Simulation summary

crystal, space group, system, theory, remark, result
LiAg2Ge, "Fm-3m, no. 225", -, PBEsol + Boltzmann transport with electron-phonon scattering, the same calculation in r2SCAN missed its lab check, "ρph(295 K) 11.4 micro-ohm cm; λ_mfp at 295 K, from ρλ/ρe-ph 10.2 nm"
gaseous GaEt2, -, -, ωB97M-V//PBE0-D3(BJ), -, ground-state multiplicity 2
zinc-blende GaAs, F-43m, "S on As's site, charge +1, no free-carrier scattering, 1e20 defects/cm³", HSE06 (partly with r2SCAN force constants) + T-matrix and Boltzmann transport, the same calculation in r2SCAN missed its lab check on dopants that give free carriers; the defect's scattering is probably a little low, average phonon-defect scattering rate at 0.5 THz due to force-constant changes only 0.0019 ns⁻¹; average phonon-defect scattering rate at 1 THz due to force-constant changes only 0.040 ns⁻¹; average phonon-defect scattering rate at 1.5 THz due to force-constant changes only 0.43 ns⁻¹; average phonon-defect scattering rate at 2 THz due to force-constant changes only 3.5 ns⁻¹; average phonon-defect scattering rate at 3 THz due to force-constant changes only 8.1 ns⁻¹; average phonon-defect scattering rate at 4 THz due to force-constant changes only 8.2 ns⁻¹
the reaction N2H4* + O* → NH2NH* + OH* on Mo(110), -, -, harmonic transition-state theory on RPBE//rev-vdW-DF2, "the barrier may be too low, as DFT didn't follow the whole path", "200 °C forward rate constant per site at unit coverages, log10(k/s⁻¹) 6.3; 300 °C forward rate constant per site at unit coverages, log10(k/s⁻¹) 7.4; 400 °C forward rate constant per site at unit coverages, log10(k/s⁻¹) 8.2; log10 of the reverse rate coefficient in s⁻¹ per surface site at 300 °C, for unit coverages of the reacting species 7.4"
gas-phase reaction Sc(NEtMe)3 + NH3 → Sc(NH2)(NEtMe)2 + HNEtMe, -, -, PBE0-D3(BJ), -, absolute value of the TS imaginary frequency 1272 cm^-1; length of the N-H bond being cleaved at the first-order saddle point 1.276 Å; length of the Sc-N bond being cleaved at the first-order saddle point 2.174 Å; d(N-H) of the forming bond in the transition state 1.359 Å; d(Sc-N) of the forming bond in the transition state 2.214 Å
α-quartz SiO2(10-10) with 7.6 vicinal silanols per nm², -, "reaction O-H* + HfCl4 → O-HfCl3* + HCl (first ligand exchange), 1.31 nm² cell", r2SCAN+rVV10, not checked against measurements, "adsorption energy prior to reaction, negative for binding -1.02 eV; reaction energy ΔE, separated reactants → separated products -0.37 eV; overall reaction energy at the best site found, separated reactants to separated products -0.49 eV; reaction energy to the adsorbed product state, referenced to the separated reactants, before desorption -0.33 eV; desorption energy of the gas-phase product -0.04 eV"
amorphous InGaZnO4 generated with a cooling rate of 3 K/ps, -, "O atom (bonded to 1 In, 1 Ga and 1 Zn; 3.01 Å from the defect) at interstitial H (charge -1; as H on metal; nearest metals In at 1.7 Å, Zn at 2.5 Å, Ga at 2.7 Å, Ga at 2.7 Å and Ga at 3.6 Å)", HSE06 on r2SCAN geometries, such values missed their lab check; a learned potential made the glass; usually not the lowest form at this charge; includes a lasting rearrangement of the glass, ¹⁷O quadrupolar coupling constant C_Q 3.75 MHz
CoAl (cobalt aluminide), "Pm-3m, no. 221", -, GGA-PBEsol, not checked against measurements, ballistic conductance per cross-sectional area of the bulk crystal for [011] transport at 300 K 0.436 ×10¹⁵ S/m²
uncovered (111) face of CoSi2 with a terminal silicon–cobalt–silicon trilayer, -, "C atom (in C3H10AlN; bonded to 3 H and N; one of 3 alike) of reacted AlH3(NMe3) (split into C3H11AlN (on Co and Si) and H (on Co)), coverage 0.91 per nm²", r2SCAN on r2SCAN+rVV10 geometries, other products may be lower, ground-state Bader charge of C 0.23 e; max–min spread in initial-state C 1s chemical shifts among like atoms 0.35 eV
fluorinated hexagonal wurtzite (P6_3mc) ZnO(10-10) with 11.9 F/nm², -, "reaction Zn(Me2amd)* + F* → Zn vacancy + ZnF(Me2amd)(g) (Me2amd = N,N'-dimethylacetamidinate) at a top Zn atom (originally bonded to 4 F and 1 O), 1.34 nm² cell", rev-vdW-DF2//r2SCAN+rVV10, "not checked against measurements; the surface is metastable, as it has a lower form", E_des of the etch product 2.55 eV
interstitial H near the interface of amorphous HfO2 on amorphous In3GaZn2O8, -, "0.1 Å into the amorphous HfO2 from interface 2, bonded to 1 O at charge +1, bonded to 1 Hf + 1 In at charge -1", HSE, one site in one model; one charge is only metastable; its depth differs with its charge; this method missed its lab check; includes rebonding, "total mass-weighted displacement, +1/-1 10.6 amu^½ Å"
isolated neutral Ge–Sr atom pair, -, "lowest electronic state found, relative to the separate atoms", scalar-relativistic CCSD(T), not checked against measurements, interaction potential at an internuclear distance of 0.4 Å 3689.8 eV; interaction potential at an internuclear distance of 0.45 Å 2628.7 eV; interaction potential at an internuclear distance of 0.5 Å 1934.2 eV; interaction potential at an internuclear distance of 0.6 Å 1084.1 eV; interaction potential at an internuclear distance of 0.7 Å 603.4 eV; interaction potential at an internuclear distance of 0.8 Å 359.3 eV
polar o-ZrO2 co-doped on the cation sublattice with Y (12.5%) and Nb (12.5%), -, "stress-free, one quasi-random Zr24Y4Nb4O64 cell, uniform polarization reversal through the tetragonal structure", r2SCAN+rVV10, this method missed its lab check; real films switch at far lower fields, "ideal coercive field from the steepest point of the switching energy profile, forward 6.5 MV/cm; ideal coercive field from the steepest point of the switching energy profile, backward 7.7 MV/cm"
diamond cubic Si, Fd-3m, "Cl on Si's site, charge +2, spin 1/2, about C2v symmetry, nucleus: Si with 3 Si at 2.31 to 2.32 Å, with the most spin, mean of 2 alike", DD-PBE0 on HSE06 geometries, the isotropic part lacks core polarization, isotropic hyperfine constant a(²⁹Si) -36.3 MHz; axial spin-dipolar term b of the ²⁹Si A-tensor (A∥ = a_iso + 2b) -24.8 MHz
the gas-phase ion-pair formation e⁻ + AlMe2(NMe2) → AlMe2⁺ + NMe2⁻ + e⁻, -, -, r2SCAN-D4//ωB97X-D3(BJ), not checked against measurements, thermochemical threshold at 0 K 9.64 eV
CCHCH2CCCH2CH2CHO_ads on iridium (211), -, -, rev-vdW-DF2, -, "net atoms-in-molecules (AIM) charge of the adsorbate -1.01 e; adsorbate-induced work function change, one adsorbate per 1.09 nm² -0.76 eV; largest harmonic frequency of the adsorbed species 3016 cm^-1"